First-principles data

- Rh5Ga4Sn (space group P4/mmm, no. 123): r²SCAN number of electrons in occupied 5s states per Sn atom 1.2, normalized first moment of the occupied Sn 5s projected density of states about E_F -8.79 eV, number of electrons in occupied 5p states per Sn atom 2.5, normalized first moment of the occupied Sn 5p projected density of states about E_F -4.96 eV
- LuBe13 (space group Fm-3c): r²SCAN number of electrons in occupied 5d states per Lu atom 2.1, normalized first moment of the occupied Lu 5d projected density of states about E_F -2.63 eV, number of electrons in occupied 4f states per Lu atom 14, normalized first moment of the occupied Lu 4f projected density of states about E_F -4.51 eV
- ZrAu2 (space group P6/mmm): r²SCAN number of electrons in occupied 4d states per Zr atom 3.2, normalized first moment of the occupied Zr 4d projected density of states about E_F -2.08 eV, number of electrons in occupied 5d states per Au atom 9.6, normalized first moment of the occupied Au 5d projected density of states about E_F -4.78 eV
- Tl2MoOF5 (space group I4mm, no. 107): r²SCAN+U+rVV10 number of electrons in occupied 6s states per Tl atom 1.9, mean energy of the filled thallium 6s states measured from the valence band edge -2.67 eV, number of electrons in occupied 6p states per Tl atom 0.4, mean energy of the filled thallium 6p states measured from the valence band edge -4.12 eV, number of electrons in occupied 4d states per Mo atom 3.3, mean energy of the filled molybdenum 4d states measured from the valence band edge -4.64 eV
- Ti2Mn3Ge (space group P6_3/mmc, no. 194): r²SCAN number of electrons in occupied 4p states per Ge atom 3.4, normalized first moment of the occupied Ge 4p projected density of states about E_F -3.81 eV
- C15H12F2N4O (space group P-1, no. 2): r²SCAN+rVV10 number of electrons in occupied 2p states per C atom 2.7, mean energy of the filled carbon 2p states measured from the valence band edge -5.19 eV, number of electrons in occupied 1s states per H atom 0.7, mean energy of the filled hydrogen 1s states measured from the valence band edge -6.46 eV, number of electrons in occupied 2p states per O atom 4.7, mean energy of the filled oxygen 2p states measured from the valence band edge -3.50 eV
- Ni2MnTi3(PO4)6 (space group R3, no. 146): r²SCAN+U number of electrons in occupied 3d states per Ni atom 8.2, mean energy of the filled nickel 3d states measured from the valence band edge -4.76 eV, number of electrons in occupied 3d states per Mn atom 5.2, mean energy of the filled manganese 3d states measured from the valence band edge -1.74 eV, number of electrons in occupied 3d states per Ti atom 1.9, mean energy of the filled titanium 3d states measured from the valence band edge -5.96 eV
- La5Ag4Zn (space group P4/mmm, no. 123): r²SCAN number of electrons in occupied 5d states per La atom 2.3, normalized first moment of the occupied La 5d projected density of states about E_F -1.67 eV, number of electrons in occupied 4f states per La atom 0.1, normalized first moment of the occupied La 4f projected density of states about E_F -1.36 eV, number of electrons in occupied 4d states per Ag atom 9.7, normalized first moment of the occupied Ag 4d projected density of states about E_F -5.06 eV